- HBr adsorbed on fluorinated bixbyite Y2O3(111), with 9.3 F per nm², coverage 0.52 per nm², intact: r²SCAN+rVV10 (remark: partly dissociated, with a bond stretched by over 18%; one of several forms of this termination; at best metastable, as a reacted form is lower in r2SCAN+rVV10; a bond of the surface opens) shortest bond from adsorbate Br to surface Y 3.04 Å, shortest bond from adsorbate H to surface F 1.12 Å, shortest hydrogen bond (Br-H···F, from the adsorbate's H to the acceptor) 1.12 Å, largest change in Br-H bond length on adsorption 0.275 Å